DFT results

We ran r2SCAN on GaCuOTe in P4/nmm (cell parameters taken from CuAlOTe) and found that its ⟨d_NN⟩ is 2.287 angstrom and its mean distance between the gallium site and the 4 closest atoms is 2.006 angstrom. We ran r2SCAN on Nb (+1.8% shear deformation between [110] and [001]) and found that its ⟨d_NN⟩ is 2.837 angstrom, its shortest center-to-vertex distance in the Nb coordination polyhedron is 2.837 angstrom and its longest Nb–neighbour distance in the first coordination sphere is 2.886 angstrom. We ran r2SCAN on MnBa2SeO6 in P4/mmm (cell parameters taken from Ba2MnTeO6) and found that its ⟨d_NN⟩ is 2.167 angstrom and its mean distance between the selenium site and the 6 closest atoms is 1.994 angstrom. We ran r2SCAN on Ti2MoSi2 in P4/mbm (on the lattice of V2MoSi2) and found that its ⟨d_NN⟩ is 2.407 angstrom and its mean distance between the titanium site and the 6 closest atoms is 2.503 angstrom.